DFT results

a-InGaZnO$_4$ (cooling rate 3 K/ps), In atom (bonded to 6 O; 3.87 Å from the defect) at an O vacancy holding two H (charge +2; as one H on metal and a hydroxyl; the missing O was bonded to 1 In, 1 Ga and 1 Zn; nearest metals In at 2.0 Å, Ga at 2.0 Å, Zn at 2.5 Å, Zn at 2.9 Å and Ga at 2.9 Å)
functional: LAK on r2SCAN geometries
remark: such values missed their lab check, which had only other elements; a learned potential made the glass
quadrupole coupling constant C_Q of ¹¹⁵In: 161 MHz